| compound | case | functional | remark | result |
|---|---|---|---|---|
| Si(111), with one H on each top Si atom | etch step (*Si)GeI3 + H(g) → *Si• + GeHI3(g) (H• breaking the last Ge-Si back bond, from the Ge side), 1.15 nm² cell | HSE06-D3(BJ)//r2SCAN+rVV10 | not checked against measurements | E_ads before reaction (negative = bound) -0.02 eV; ΔE (separated reactants → separated products) -0.09 eV |
| bare Si0.5Ge0.5(001)-2×1 surface | reaction AsH3(g) → AsH2* + H* (dissociative adsorption) at the two atoms of one dimer (bare Si and bare Si), 2.46 nm² supercell | rev-vdW-DF2//r2SCAN+rVV10 | not checked against measurements; one random arrangement of the alloy | E_ads before reaction (negative = bound) -0.89 eV; reaction energy relative to the separated reactants -2.17 eV |
| (0001)-oriented rhenium with a clean surface | etch step CCl4(g) → CCl3 (on 2 Re) + Cl (on 3 Re), where the CCl3 is held only through its Cl, with no bond from its C to the surface (CCl4 breaking its C-Cl bond), 1.05 nm² supercell | RPBE//r2SCAN+rVV10 | not checked against measurements | E_ads before reaction (negative = bound) 0.11 eV |
| otherwise H-covered 4H-SiC(11-20) | reaction H2O(g) → OH* + H* (dissociative adsorption; OH goes to the Si atom and H to the C atom) at two bonded surface atoms (bare Si and bare C), 1.07 nm² supercell | ωB97M-V//r2SCAN+rVV10 | not checked against measurements | E_ads before reaction (negative = bound) -1.11 eV; reaction energy relative to the separated reactants -4.08 eV |
| α-cristobalite SiO2(101) with 4.9 single silanols per nm² | etch step (*O)GeF3 + HCl(g) → *OH + GeClF3(g) (HCl breaking the last Ge-O back bond; once the site has reacted with 2 HF; Ge in place of the reacting Si atom; the site also has a dative bond to *OH), 1.63 nm² cell | HSE06-D3(BJ)//r2SCAN+rVV10 with a CCSD(T) cluster correction | not checked against measurements | adsorption energy E_ads before reaction (negative = exothermic) -0.39 eV; ΔE_rxn with reactants and products at infinite separation 0.00 eV; reaction energy before product desorption (relative to isolated reactants) -0.50 eV |
| pristine GaAs(110) | etch step HBr(g) → Br (on 1 Ga) + H (on 1 As) (HBr splitting its H-Br bond, starting over Ga and As), cell area 1.35 nm² | HSE06-D3(BJ)//r2SCAN+rVV10 | not checked against measurements | adsorption energy E_ads before reaction (negative = exothermic) -0.46 eV; reaction energy from separated reactants to product -1.33 eV; energy of the same dissociation (from the separated reactants to its lowest product found, which may be bonded otherwise than in the equation) -1.56 eV |
| bare germanium (001) wafer surface, 2×1 reconstructed | reaction SiHCl3(g) → SiCl3* + H* (dissociative adsorption) at neighbouring atoms of two dimers in one row (bare Ge and bare Ge), 2.56 nm² supercell | rev-vdW-DF2//r2SCAN+rVV10 | not checked against measurements | E_ads before reaction (negative = bound) -0.38 eV; reaction energy relative to the separated reactants -1.24 eV |
| otherwise clean GaN(10-10) at ε_∥ = +3.0% | reaction NH3(g) + CH3* → NH2* + CH4(g) (exchange with a surface group; the molecule's H atom bonds to the surface group's C atom, and the rest of the molecule stays on the surface) at a surface Ga atom, neighbouring N site occupied by H, cell area 1.40 nm² | RPBE//r2SCAN+rVV10 | not checked against measurements | E_ads before reaction (negative = bound) -0.93 eV; energy of the separated products relative to the separated reactants 0.09 eV; energy of the adsorbed products relative to the separated reactants, before desorption 0.26 eV; desorption energy of the gaseous product -0.16 eV |